r²SCAN predicts that amorphous SiO₂/predominantly crystalline HfO₂ with an oxide layer of 75% boron and 25% samarium (remark: a learned potential made the glass) has a threshold shift of -0.208 V, an added thickness of 2.359 Å and an energy per cation from its crystalline oxide of -0.002 eV.
r²SCAN predicts that amorphous SiO2/largely crystalline HfO2 with an oxide layer of 50% Ba and 50% Ca (remark: a learned potential made the glass) has a threshold shift of -1.093 V, an added thickness of 2.566 Å and an energy per cation from its crystalline oxide of -1.103 eV.